We ran HSE06 on Ag5Al3 (C2/m) and found that its density of states within about 0.2 eV of the Fermi level is 0.199 states/eV per atom. When a (010) slab of monoclinic Ag2Sr2Ge (#15) (6.0 Å thin film) is calculated with HSE06, the calculated band gap is 0.00 eV. When Tl_In (site 2 of 2) in rhombohedral InGd3O6 (#148) (1/4 substitution) is calculated with PBEsol, the lattice constant a is 9.646 Å, the lattice constant c is 11.13 Å, the mean distance from the doped site to its 6 nearest neighbours is 2.290 Å and the change in volume per atom is 0.813 %. When a neutral In-on-Sb antisite (site 3 of 6) in InAl2Sb3 (Pm) (48-atom cell) is calculated with r2SCAN, the mean outward shift of the defect site's first shell of neighbours is 0.000 Å and the largest shift of a host atom is 0.090 Å. When a (001) slab of orthorhombic FeV11 (#71) (18.6 Å thin film) is calculated with HSE06, the calculated band gap is 0.00 eV. We ran r2SCAN+D3(BJ) on a sheet of AsP3 (Pm) (4 layers) (remark: doubtful) and found that its cleavage energy is 0.25 J/m². When tetragonal HfTe (#129) is calculated with rVV10, the volume is 25.9 Å³ per atom. When cubic In2RhIr (#225) is calculated with PET-MAD-S 1.6 (machine-learned potential), the volume is 16.7 Å³ per atom. When orthorhombic ZnCu2Pt6 (#69) is calculated with HSE06, the calculated band gap is 0.00 eV. We ran PBEsol on a (11-20) slab of hexagonal InMg2N (#194) (8.0 Å thin film) and found that its work function is 3.87 eV. When a (110) slab of tetragonal Ga4Ba9 (#87) (9.4 Å thin film) is calculated with HSE06, the calculated band gap is 0.00 eV. We ran r2SCAN on the (100) surface of Hf2PtSi2 (P4/mbm) (9.5 Å film) and found that its work function is 3.62 eV.